With r2SCAN+D4, we obtain for Cd at the As position (CdAs) (6-fold site) in As2SSe2 (space group C2/m) (1/12 substitution) a substitution energy of -0.6 eV.

Calculations on W at the In position (WIn) in zinc-blende indium nitride (1/27 substitution) with r²SCAN yield a substitution energy of 0.6 eV.

With DFT-LDA, we obtain for Na at the Sr position (NaSr) (3-fold site) in Sr7H12Cl2 (space group P-6) (1/14 substitution) (remark: doubtful: it includes the strain energy of another functional's geometry) a substitution energy of 3.6 eV.

With AM05, we obtain for Pb at the In position (PbIn) in thortveitite-type indium disilicate (1/6 substitution) (remark: doubtful: it includes the strain energy of another functional's geometry) a substitution energy of 2.0 eV.

Calculations on Hf at the Y position (HfY) in Zn2Ni3Y (space group Cmmm) (1/6 substitution) with PET-OMAD-S (machine-learned potential) yield a substitution energy of 0.6 eV.

With rVV10, we obtain for Au at the Ag position (AuAg) (11-fold site) in Cu2Ag3La2 (space group C2/m) (1/12 substitution) (remark: doubtful: it includes the strain energy of another functional's geometry) a substitution energy of -0.8 eV.

Calculations on Tl at the Al position (TlAl) in AlNi3Ca2Si4 (space group P-4m2) (1/4 substitution) with r2SCAN+SOC yield a substitution energy of 1.8 eV.

With rVV10, we obtain for Si substituting for B in Be2H4BNO3F2 (space group R3) (1 in 4) a substitution energy of 2.2 eV.